Computed values

formula; space group; system; method; refractive index at 589 nm with excitons; experiment
monoclinic ZnMgO2; No. 15; -; HSE06+BSE; 2.011; -
rhombohedral ZnBeTe2; No. 160; (0001) in-plane biaxial strain of +1.5%; HSE06+BSE; 3.196; -
monoclinic SnHfO4; No. 14; -; HSE06+BSE; 2.060; -
rhombohedral AlGaN2; No. 166; -; HSE06+BSE; 2.443; -
cubic AlN; No. 225; ε_[111] = +0.8%, uniaxial; HSE06+BSE; 2.366; unstrained AlN (wurtzite, P63mc): refractive index = 2.15 (300 K, infrared)
cubic TaScCa2O6; No. 225; -; G0W0+BSE; 2.112; -
BeNa2I3Br; Cm; on the lattice of BeAg2I3Br; HSE06+BSE; 2.040; -
tetragonal BiTlF4; No. 123; -; HSE06+BSE; 2.078; -